Simulation summary

We ran HSE06 on the cubic Mn3Pt (311) surface (Pm-3m) (film 5.4 angstroms in thickness) (remark: doubtful) and found that its WF is 3.85 eV.
We ran r2SCAN+D3(BJ) on Ta2WTe4S2 (Cm) and found that its average distance between Te and its 3 nearest neighbours is 2.783 Å and its average distance between S and its 3 nearest neighbours is 2.472 Å.
When a neutral lead antisite on the calcium site in monoclinic Sr2CaPbS4 (P2/m) (periodic cell with 32 atoms) is calculated with SCAN0, the calculated widest gap in the density of states around E_F is 4.052 eV and the calculated E_gap (HOMO-LUMO) is 4.052 eV.
When the orthorhombic Cu2HgGeS2Te2 (110) surface (Fmm2) (film 14.5 angstroms in thickness) is calculated with PBEsol, the mean nearest-neighbour distance is 2.363 Å, the film thickness measured between the outermost atomic centers is 14.20 Å and the separation of the closest pair of atoms is 2.168 Å.
When monoclinic KCdCl3 (C2) is calculated with PBEsol, the lattice constant a is 22.86 Å, the b lattice parameter is 10.04 Å and the c lattice constant is 7.236 Å.
We ran PET-OMat-S (machine-learned potential) on the orthorhombic AuSnSb2 (100) surface (Cmmm) (film 8.8 angstroms in thickness) and found that its surface energy is 0.33 J m⁻².
When a neutral sulfur vacancy defect (site 2 of 3) in triclinic MnGa2S3Te (P1) (periodic cell with 35 atoms) is calculated with HISS, the calculated widest gap in the density of states around E_F is 2.693 eV, the calculated E_gap (HOMO-LUMO) is 2.693 eV, the total spin magnetic moment of the cell is 25 μ_B and the largest atomic spin magnetic moment is 4.537 μ_B.
We ran r2SCAN on rhenium replacing silicon in tetragonal FeSi2 (1 of 16 replaced) and found that its ΔE_sub is 1.95 eV.
We ran PBEsol on α-PbO2-type GeO2 and found that its formation energy per atom is -1.76 eV atom⁻¹. In experiments on GeO2 (phase not stated), the formation enthalpy is -580 kJ/mol (298 K).
We ran rev-vdW-DF2 on a nanosheet of tetragonal LiO2Cl (P42/ncm) (1-layer slab) and found that its energy of cleavage is 0.29 J m⁻².
We ran PBEsol on a neutral sulfur vacancy defect (next to 4 Rh) in tetragonal Rh5NiS8 (I-4m2) (supercell size: 28 atoms, reference: pure elements) and found that its defect formation energy is 2.81 eV.
We ran HISS+SOC on the orthorhombic BaMgAuGa2 (100) surface (Imm2) (film 6.7 angstroms in thickness) (remark: doubtful) and found that its average DOS within approximately ±0.2 eV of the Fermi level is 0.474 states/eV per atom.